First-principles data

compound  symmetry  case  method  result
Pb₄SnS₄Se  C2/m  -  HISS  computed widest DOS gap near the Fermi level E_F 0.715 eV; computed energy of the lowest unoccupied state relative to the highest occupied state 0.715 eV
SrRh₂B₂  Fddd  Ta_Sr, site fraction 1/8  HSE06  density of states within about 0.4 eV of the Fermi energy 0.255 states/eV per atom